SiO2(101) (α-cristobalite, single SiOH: 4.9 nm⁻²), C atom (in C6H15O6Si; bonded to 2 H, O and C; one of 2 alike) of the adsorbed product of the step O-Si(OEt)3* + O3 → O-Si(OEt)2(OCHMe-OOOH)* (earlier: Si(OEt)4 binds at O-H and loses OEt as EtOH), 0.61 nm⁻² coverage by r2SCAN ΔSCF on r2SCAN+rVV10 geometries (remark: its lab check passed, but had no case like this; the product may have lower forms) -> EB(C 1s) (adsorbate-free surface E_vac = 0, calibrated to one experimental line) 292.37 eV
pristine Cu2O(111), C atom (in C6H16NSi; bonded to H, N and 2 C; one of 2 alike) of reacted SiH3(NiPr2) (split into C6H16NSi (on Cu and O) and H (on Cu)), 0.81 nm⁻² coverage by r2SCAN ΔSCF on r2SCAN+rVV10 geometries (remark: its lab check passed, but had no case like this; another termination may be more stable; the surface is metastable, as it has a lower form; includes a rearrangement of the slab; other products may be lower; less sure, as electrons probably drifted into a level that the hole pulls down) -> EB(C 1s) (adsorbate-free surface E_vac = 0, calibrated to one experimental line) 291.45 eV
bare Mo(110) surface, C atom (bonded to H, 2 C and Ru; one of 5 alike) of intact adsorbed RuCp2, 0.89 nm⁻² coverage by PBEsol ΔSCF on r2SCAN+rVV10 geometries (remark: its lab check passed, but had no case like this; partly dissociated, with a bond stretched by over 18%) -> C 1s core-level binding energy (CLBE, Fermi-level reference, aligned to one measured peak) 284.73 eV
bare W(110) surface, C atom (in C4O4W; bonded to O and W, and to 3 W of the surface; one of 2 alike) of the adsorbed product of the step W(CO)5* → W(CO)4* + CO* (earlier: W(CO)6 dissociates at its bond to CO), 0.88 nm⁻² coverage by RPBE ΔSCF on r2SCAN+rVV10 geometries (remark: its lab check passed, but had no case like this; the product may have lower forms) -> C 1s core-level binding energy (CLBE, Fermi-level reference, aligned to one measured peak) 284.38 eV
hydroxylated (001) surface of anatase TiO2 with 4.7 terminal OH groups per nm², C atom (in C7H11NTi; bonded to H, 2 C and Ti; one of 5 alike) of the adsorbed product of the step O-H* + O-Ti(C5H5)(NMe2)2* → (O)2Ti(C5H5)(NMe2)* + HNMe2 (earlier: TiCp(NMe2)3 binds at O-H and loses NMe2 as HNMe2), 0.78 nm⁻² coverage by r2SCAN ΔSCF on r2SCAN+rVV10 geometries (remark: its lab check passed, but had no case like this; the real surface's full reconstruction is left out; the product may have lower forms) -> EB(C 1s) (adsorbate-free surface E_vac = 0, calibrated to one experimental line) 289.76 eV
bare Co(0001) surface, C atom (bonded to H and 2 C; one of 5 alike) of intact adsorbed MgCp2, 1.19 nm⁻² coverage by RPBE ΔSCF on r2SCAN+rVV10 geometries (remark: its lab check passed, but had no case like this; partly dissociated, with a bond stretched by over 18%; at best metastable, as a reacted form is lower) -> C 1s core-level binding energy (CLBE, Fermi-level reference, aligned to one measured peak) 284.16 eV
bare 2×2 adatom–rest-atom reconstructed (111) face of Si, C atom (in C5H7O2; bonded to O and 2 C; one of 2 alike) of reacted acetylacetone (enol) (split into C5H7O2 (on Si) and H (on Si)), 0.65 nm⁻² coverage by PBEsol ΔSCF on r2SCAN+rVV10 geometries (remark: the real surface's full reconstruction is left out; other products may be lower; less sure, as electrons probably drifted into a level that the hole pulls down) -> EB(C 1s) (adsorbate-free surface E_vac = 0, calibrated to one experimental line) 290.97 eV
hydroxylated α-Al2O3(0001) surface with 15.3 bridging OH groups per nm², C atom (in CH3In; bonded to 3 H and In) of the adsorbed product of the step O-H* + O-InMe2* → (O)2InMe* + CH4 (earlier: InMe3 binds at O-H and loses Me as CH4), 0.73 nm⁻² coverage by PBEsol ΔSCF on r2SCAN+rVV10 geometries (remark: its lab check passed, but had no case like this; the product may have lower forms) -> EB(C 1s) (adsorbate-free surface E_vac = 0, calibrated to one experimental line) 288.64 eV
clean (-111)-oriented monoclinic HfO2 surface, C atom (bonded to H, C and 2 Co) of intact adsorbed dicobalt hexacarbonyl tert-butylacetylene, 0.76 nm⁻² coverage by r2SCAN ΔSCF on r2SCAN+rVV10 geometries (remark: its lab check passed, but had no case like this; at best metastable, as a reacted form is lower) -> EB(C 1s) (adsorbate-free surface E_vac = 0, calibrated to one experimental line) 288.89 eV
hydroxyl-covered wurtzite-type ZnO(0001) bearing 5.6 bridge-bonded OH groups per square nanometer, C atom (in C2H3O2; bonded to 2 O and C) of the adsorbed product of the step OH* + AcOH → OAc* + H2O, 0.92 nm⁻² coverage by PBEsol ΔSCF on r2SCAN+rVV10 geometries (remark: the slab has an unscreened polarization field; the slab's own field lowers the top's lines by roughly 0.2 eV against the substrate's; the product may have lower forms; less sure, as electrons probably drifted into a level that the hole pulls down) -> EB(C 1s) (adsorbate-free surface E_vac = 0, calibrated to one experimental line) 291.68 eV